{"compound": "Sr5CuO3(O2)3", "space_group": "P2/m, no. 10", "system": "(100) face", "method": "r2SCAN+U+rVV10", "surface energy per unit area [J m-2]": 1.32}
{"compound": "VReCo2B2", "space_group": "Pmn2_1, no. 31", "method": "r2SCAN", "theoretical density [g/cc]": 10.97, "energy above the convex hull of competing phases [meV/atom]": -3, "cohesive energy of the solid [eV atom⁻¹]": 6.12, "DOS at the Fermi level [per eV per atom]": 0.31}
{"compound": "Ag4CdGe2S7", "space_group": "Cc, no. 9", "method": "r2SCAN", "modulus of elasticity in shear [GPa]": 15, "Young's modulus [GPa]": 41}
{"compound": "Cs2La2S3", "space_group": "R-3m", "system": "(0001) surface", "method": "r2SCAN+rVV10", "electron work function [eV]": 2.61}
{"compound": "Tl2SnB6O12", "space_group": "R-3, no. 148", "method": "r2SCAN", "formation energy per atom [eV atom⁻¹]": -2.26}
{"compound": "K4Ba4Bi4HfSn3O24", "space_group": "Fmmm, no. 69", "method": "r2SCAN", "cell volume per atom [Å³ per atom]": 14.4}
{"compound": "Mg7Pt9", "space_group": "P4/mmm", "method": "r2SCAN", "cell volume per atom [Å³ per atom]": 15.4}
{"compound": "rock-salt CaO", "space_group": "Fm-3m", "system": "start: r²SCAN", "method": "G₀W₀@r2SCAN", "minimum direct G0W0 band gap (r2SCAN starting point) [eV]": 6.90, "minimum direct gap minus fundamental gap from G0W0 on top of r2SCAN [eV]": 0.45, "observed": "smallest direct gap = 6.88 eV (NaCl structure, 2 K, at X)"}
{"compound": "NaFe2(AsO4)(SO4)2", "space_group": "P-1, no. 2", "method": "r2SCAN+rVV10", "largest atomic magnetic moment [μ_B]": 3.87, "saturation magnetization [T]": 0.00, "ferromagnetic stabilization energy relative to the lowest competing magnetic order [meV per magnetic atom]": -32}
{"compound": "ZrRh2SnSb2", "space_group": "P-4m2", "method": "r2SCAN+rVV10", "theoretical density [g/cc]": 8.67, "energy above the convex hull of competing phases [meV/atom]": 69, "cohesive energy of the solid [eV atom⁻¹]": 5.18, "DOS at the Fermi level [per eV per atom]": 0.23}
{"compound": "Mg3Mo2Se7", "space_group": "P312, no. 149", "method": "HSE06+D3", "magnetization M [μB/atom]": 0.00}
{"compound": "YAlO3", "space_group": "P63cm", "method": "r2SCAN", "formation energy per atom [eV atom⁻¹]": -3.55, "observed": "YAlO3 (perovskite, Pnma): formation enthalpy = -1813.4 kJ/mol (298 K)"}